At the HSE06 level, interstitial C in monoclinic HfO2 [P21/c] (charge +1, spin 1/2, about C1 symmetry, nucleus: Hf with 7 O at 2.05 to 2.34 Å and 1 C at 2.32 Å, 2.32 Å from the atom with the most spin) (remark: the isotropic part lacks core polarization) shows a ¹⁷⁷Hf A-tensor eigenvalue of smallest magnitude of -17.1 MHz, a ¹⁷⁷Hf A-tensor eigenvalue of intermediate magnitude of -17.8 MHz and a largest-magnitude principal value of the ¹⁷⁷Hf hyperfine tensor of -19.6 MHz.